Q: What does DD-RSH-CAM give for Na2ZrO3 (C2/c) (on the lattice of Na2TiO3)?
A: The theoretical band gap E$_{g}$ is 7.59 eV.

Q: What does r²SCAN+rVV10 give for monoclinic LiYCaS$_{3}$ (C2/m)?
A: The theoretical band gap E$_{g}$ is 1.85 eV.

Q: What does HSE06+D3(BJ) give for monoclinic AlInO$_{3}$ (C2/m)?
A: The theoretical band gap E$_{g}$ is 3.71 eV.

Task: estimate the DFT-HSE06 result for tetragonal Ca$_{4}$GeSe$_{5}$ (I4).
Answer: theoretical band gap E$_{g}$ 2.84 eV

Q: What does r²SCAN+D3(BJ) give for Si2N2O (Cmc21)?
A: The theoretical band gap E$_{g}$ is 5.61 eV.

Q: What does DFT-HSE06 give for tetragonal InAu$_{5}$Sb (P4/mmm)?
A: The theoretical band gap E$_{g}$ is 0.00 eV.

Task: estimate the DD-PBE0 result for rhombohedral Se$_{4}$O$_{9}$ (R$\bar{3}$).
Answer: theoretical band gap E$_{g}$ 3.10 eV

Q: What does DFT-r2SCAN give for Cr₂MoVN₄ (P3m1) (under biaxial strain of +0.8% in the (0001) plane)?
A: The theoretical band gap E$_{g}$ is 0.00 eV.

Task: estimate the AM05 result for tetragonal AuNbTiHf (P4mm).
Answer: theoretical band gap E$_{g}$ 0.00 eV

Task: estimate the vdW-DF3-opt2 result for tetragonal Cd$_{2}$Na$_{2}$F$_{4}$BrCl (I4mm).
Answer: theoretical band gap E$_{g}$ 2.58 eV

Q: What does HSEsol give for monoclinic CdZnBe$_{2}$Se$_{4}$ (Pc)?
A: The theoretical band gap E$_{g}$ is 3.20 eV.

Task: estimate the mTASK result for tetragonal CaGeN (P4/nmm) ([001] axis strained uniaxially by +1%).
Answer: theoretical band gap E$_{g}$ 0.00 eV